Mn2FeGe3 in Cmmm, no. 65, neutral antisite germanium on the iron sublattice, supercell of 36 atoms / DFT (PBEsol) / density of states within about 0.4 eV of the Fermi level 0.622 states/eV per atom / spin polarisation near the Fermi level -20.46 % / net spin moment of the cell 26.69 μB / largest spin moment on one atom 1.871 μB
Ge3N4 in I41/amd, no. 141, ruthenium substituting for germanium (6-fold site), 1 in every 12 substituted / r2SCAN meta-GGA / lattice constant a 5.833 Å / lattice constant c 8.244 Å / mean distance from the doped site to its 6 nearest neighbours 2.040 Å / change in volume per atom 1.181 %
Y3Au2Ge4(010) surface in C2/m, no. 12, 4.4 Å thick / DFT (PBEsol) / density of states within about 0.2 eV of the Fermi level 0.474 states/eV per atom
NaCaLaF6 in P3, no. 143, neutral fluorine vacancy defect (next to 1 Ca, 8 F, 2 La and 1 Na), supercell of 27 atoms / WC / net spin moment of the cell 1 μB / largest spin moment on one atom 0.065 μB
Sn2BiSbSeS4 in Cm, no. 8 / r2SCAN-L (remark: doubtful: it includes the strain energy of another functional's geometry) / energy of mixing from Sn2BiSbSe5 and Sn2BiSbS5 in the Cm structure -2.313 meV/atom
BeZnSi2As4 in C2, no. 5 / r2SCAN meta-GGA / lattice constant a 7.736 Å / lattice constant b 10.80 Å / lattice constant c 12.24 Å / density 4.417 g/cm³ / mean distance to the nearest neighbour 2.324 Å / β of the conventional cell 108.4 °
PbRu2O6(11-20) surface in P-31m, no. 162, 10.5 Å thick / r2SCAN meta-GGA / surface energy 0.7 J/m2
Ge2ZrF8 in C2/m, sheet, 3 layers / HISS / ionization energy 8.3 eV
V2AlC MAX phase / HSE06 hybrid DFT / density of states within about 0.4 eV of the Fermi level 0.390 states/eV per atom
Zr4PN2 in Cmcm, no. 63, neutral interstitial boron atom, 28-atom supercell, referenced to the pure elements / r2SCAN+rVV10 (remark: doubtful: it includes the strain energy of another functional's geometry) / defect formation energy 0.9 eV
CaMnRuGe2 in I-4m2, (100) surface, 8.0 Å film / DFT-LDA / net moment 0.6 μB/atom
LaBi3 in I4/mmm, (100) surface, 7.1 Å film / DFT-LDA / work function 4.1 eV